Calculated properties

We ran r²SCAN on monoclinic Ti2V2Mo3 (#12) and found that its volume is 15.3 Å³ per atom. When ZrNbV2Ge2 (P4mm) is calculated with r²SCAN, the volume is 16.1 Å³ per atom. When monoclinic ZnCr2O6 (#12) is calculated with r²SCAN+U, the volume is 12.3 Å³ per atom. When monoclinic Rb3HoTm2S6 (#12) is calculated with r²SCAN+rVV10, the volume is 26.2 Å³ per atom.